formula, symmetry, system, method, result, experiment
Al4BeSb4Te4Zn3, "Pm, No. 6", -, HSE06 with independent particles, electronic permittivity by independent particles on HSE06's bands 8.32; absorption coefficient at 248 nm on HSE06's bands 144.27 per μm, -
BiTe3Y, "R-3m, No. 166", "temperature: 600, bands: hse06, carriers: holes, doping: 19", "AMSET without the carriers' screening of phonons (r2SCAN's bands fitted to HSE06's, with spin-orbit coupling)", Seebeck coefficient with 10¹⁹ holes per cm³ at 600 K by AMSET 100 μV/K; peak power factor with holes at 600 K by AMSET 5.5 μW/(cm K²); peak power factor with holes at 600 K by AMSET along the best axis 8.2 μW/(cm K²); ratio of the best axis's peak power factor with holes at 600 K by AMSET to the worst axis's at that doping 19.6; peak figure of merit with holes at 600 K for an assumed lattice 0.28, -
Au3NbTe4, "Fmm2, No. 42", -, r2SCAN+rVV10, density 8.58 g/cm³; energy above competing phases 71 meV/atom; cohesive energy 3.70 eV/atom, -
SrP3, C2/m, -, r2SCAN, formation energy -0.78 eV/atom, -
GaLiO6Ti2, "C2/m, No. 12", -, PBEsol, "electronic permittivity 5.05; lowest optical vibration at Γ -131 cm⁻¹; highest vibration at Γ, with the longitudinal shift 775 cm⁻¹", -
Ag3Sn5P6, I-43m, -, r2SCAN, bulk modulus 59 GPa, -
Ag2Se, "I4132, No. 214", -, r2SCAN, density 7.80 g/cm³; energy above competing phases -58 meV/atom; cohesive energy 2.89 eV/atom, "Ag2Se (P212121): density = 8 g/cm³, cohesive energy = 2.91 eV per atom (heats of formation)"
BLi2, "R3m, No. 160", -, r2SCAN+rVV10, shear modulus 21 GPa; Young's modulus 52 GPa, -
Ga2Ge2Y3, "Immm, No. 71", -, r2SCAN, volume 22.0 Å³/atom, -
F4Ga2O, "P21/c, No. 14", -, r2SCAN, formation energy -2.62 eV/atom, -
MgIrAl2, P42/mnm, -, HSE06, magnetic moment 0.00 μB/atom, -
ZnGe3Sb2, P-421m, -, r2SCAN, magnetic moment 0.00 μB/atom, -
Hf3ZrNb2Al2, Pmmm, -, r2SCAN, formation energy -0.23 eV/atom, -
N2O4Ta2Ti(100), "P-1, No. 2", -, r2SCAN, surface energy 1.47 J/m2, -
O12Sr9Y2, "P-3m1, No. 164", -, the Bethe-Salpeter equation (on r2SCAN's bands), binding energy of the lowest singlet exciton by the Bethe-Salpeter equation 0.503 eV, -
Bi2F2O4Zr, "P21/c, No. 14", -, HSE06, computed least direct gap 4.42 eV; density 7.89 g/cm³; energy above competing phases 32 meV/atom, -